DFT results

surface reaction Ir(CH2CHCH2)(CH2CHCH)_ads → Ir(CH2CHCH2)_ads + CH2CHCH_ads over Ir(100); harmonic transition-state theory on optB88-vdW//rev-vdW-DF2 (remark: the same calculation in rev-vdW-DF2 missed its lab check on barriers); log10 of the forward rate coefficient in s⁻¹ at 200 °C 9.1; log10 of the forward rate coefficient in s⁻¹ at 300 °C 9.8; log10 of the forward rate coefficient in s⁻¹ at 400 °C 10.3; log10 of the reverse rate constant in s⁻¹ at 300 °C, per site at unit coverages 8.5